{"compound": "Ni3Cu3InBi intermetallic", "space_group": "Pm", "system": "+0.5% isotropic strain within the (001) plane", "method": "SevenNet-l3i5 (machine-learned potential)", "remark": "doubtful: it relaxed to a cell whose proportions differ from the given one's by over 8%", "E_strain [meV/atom]": 0.312, "⟨σ∥⟩ (tension positive) [GPa]": 0.663}
{"compound": "NiAs-type MoN", "space_group": "P63/mmc", "system": "-0.5% biaxial strain in the (0001) plane", "method": "SevenNet-l3i5 (machine-learned potential)", "E_strain [meV/atom]": 0.877, "⟨σ∥⟩ (tension positive) [GPa]": -2.798}
{"compound": "ordered ZnS0.5Te0.5", "space_group": "P3m1", "system": "sheared by +2.25% between the [1-100] and [11-20] axes", "method": "PET-OMAD-S (machine-learned potential)", "E_strain [meV/atom]": 0.978, "shear stress τ [GPa]": 0.590}
{"compound": "HfMoSi2C4", "space_group": "P3m1", "system": "-2% isotropic strain within the (0001) plane", "method": "r2SCAN", "E_strain [meV/atom]": 13.07, "⟨σ∥⟩ (tension positive) [GPa]": -8.648}
{"compound": "GeSb2Te4", "space_group": "R-3m", "system": "-0.75% uniaxial strain along [1-100]", "method": "MACE-MPA-0 (machine-learned potential)", "E_strain [meV/atom]": 0.152, "longitudinal stress in uniaxial tension (+) or compression (−) [GPa]": -0.216}
{"compound": "calcite-type GaBO3", "system": "(0001) in-plane biaxial strain of +2.4%, no out-of-plane cell relaxation", "method": "PET-MAD-S 1.6 (machine-learned potential)", "E_strain [meV/atom]": 17.01, "⟨σ∥⟩ (tension positive) [GPa]": 12.52}
{"compound": "ordered Zr0.5Ti0.5O2", "space_group": "Cmmm", "system": "sheared by +3% between the [100] and [010] axes", "method": "AM05+U", "E_strain [meV/atom]": 1.383, "shear stress τ [GPa]": 1.274}
{"compound": "SiO2", "space_group": "P6222", "system": "+1% uniaxial strain parallel to [0001]", "method": "r2SCAN", "E_strain [meV/atom]": 0.433, "longitudinal stress in uniaxial tension (+) or compression (−) [GPa]": 1.079}
{"compound": "ordered Al1.5Ga0.5S3", "space_group": "R3", "system": "+0.75% uniaxial strain parallel to [0001]", "method": "PBEsol", "E_strain [meV/atom]": 0.383, "longitudinal stress in uniaxial tension (+) or compression (−) [GPa]": 1.133}
{"compound": "GeBr4", "space_group": "P-43m", "system": "(001) in-plane biaxial strain of +4.5%, no out-of-plane cell relaxation", "method": "rev-vdW-DF2", "E_strain [meV/atom]": 3.923, "⟨σ∥⟩ (tension positive) [GPa]": 0.374}
{"compound": "titanium niobium tungsten carbide TiNb5W2C4", "space_group": "Pm", "system": "+0.8% uniaxial strain parallel to [001]", "method": "PET-MAD-S 1.6 (machine-learned potential)", "E_strain [meV/atom]": 0.712, "longitudinal stress in uniaxial tension (+) or compression (−) [GPa]": 2.204}
{"compound": "tantalum niobium molybdenum carbide Ta2NbMoC4", "space_group": "C2/m", "system": "+0.75% isotropic strain within the (100) plane", "method": "MACE-MPA-0 (machine-learned potential)", "E_strain [meV/atom]": 2.261, "⟨σ∥⟩ (tension positive) [GPa]": 4.292}
{"compound": "barium bismuth tantalum oxide Ba2BiTaO6", "space_group": "I4/m", "system": "+2.4% strain along [001], no Poisson relaxation", "method": "LDA", "E_strain [meV/atom]": 7.651, "longitudinal stress in uniaxial tension (+) or compression (−) [GPa]": 6.505}
{"compound": "SiGe", "space_group": "Ama2", "system": "+2% uniaxial strain along [010]", "method": "PBEsol", "E_strain [meV/atom]": 2.899, "longitudinal stress in uniaxial tension (+) or compression (−) [GPa]": 2.193}
{"compound": "InGaSe2", "space_group": "P-3m1", "system": "+2.4% biaxial strain in the (0001) plane", "method": "PBE+D3(BJ)", "E_strain [meV/atom]": 7.878, "⟨σ∥⟩ (tension positive) [GPa]": 1.851}
{"compound": "HfSnSSe3", "system": "nanosheet, ε_biax = -1.5% in plane", "method": "PBE", "E_strain [meV/atom]": 4.552, "avg. in-plane σ2D (tension > 0) [N/m]": -1.195}
{"compound": "rutile WO2", "space_group": "P42/mnm", "system": "-1.2% isotropic strain within the (001) plane", "method": "PET-OMAD-S (machine-learned potential)", "E_strain [meV/atom]": 5.925, "⟨σ∥⟩ (tension positive) [GPa]": -6.947}
{"compound": "CsSrBr3", "space_group": "Pnma", "system": "+3% biaxial strain in the (001) plane", "method": "SevenNet-0 (machine-learned potential)", "E_strain [meV/atom]": 4.928, "⟨σ∥⟩ (tension positive) [GPa]": 0.627}
{"compound": "Na5Cl4Br", "space_group": "R-3m", "system": "-1.5% biaxial strain in the (0001) plane", "method": "PBEsol", "E_strain [meV/atom]": 1.892, "⟨σ∥⟩ (tension positive) [GPa]": -0.685}
{"compound": "tin tungsten oxide SnWO5", "space_group": "Pm", "system": "+3.6% uniaxial strain parallel to [001]", "method": "PBE", "E_strain [meV/atom]": 4.322, "longitudinal stress in uniaxial tension (+) or compression (−) [GPa]": 2.626}
{"compound": "2H-WSe2", "system": "+0.5% isotropic strain within the (0001) plane", "method": "PBE+D3(BJ)", "E_strain [meV/atom]": 0.667, "⟨σ∥⟩ (tension positive) [GPa]": 1.143}
{"compound": "Li2RhGa", "space_group": "F-43m", "system": "+3% biaxial strain in the (001) plane, other dimensions held", "method": "PBEsol", "remark": "doubtful", "E_strain [meV/atom]": 12.85}
{"compound": "barium tantalum tin oxide Ba2TaSnO6", "space_group": "P4/mmm", "system": "(001) in-plane biaxial strain of +4.5%, no out-of-plane cell relaxation", "method": "SevenNet-0 (machine-learned potential)", "E_strain [meV/atom]": 54.36, "⟨σ∥⟩ (tension positive) [GPa]": 12.06}
{"compound": "SnTiS2Se2", "space_group": "P3m1", "system": "-0.5% isotropic strain within the (0001) plane", "method": "LDA", "E_strain [meV/atom]": 0.649, "⟨σ∥⟩ (tension positive) [GPa]": -0.733}